Simulation summary

We ran rev-vdW-DF2 on the band of the umbrella of CH3 bonded to N (mixed with the antisymmetric deformation of CH3 bonded to N; 6 modes per cell) at the reacting site after the step B-O-H* + Hf(NMe2)4 → B-O-Hf(NMe2)3* + HNMe2 (earlier: BCl3 binds at O-H and loses Cl as HCl, then H2O replaces the grafted group's Cl with OH, releasing HCl (twice)) on SiO2(101) (α-cristobalite, 4.9 single silanols/nm²) (1.6 nm² per periodic cell) (remark: not checked against measurements; the product may have lower forms) and found that its infrared intensity per cell for polarization perpendicular to the surface is 3.8 km/mol.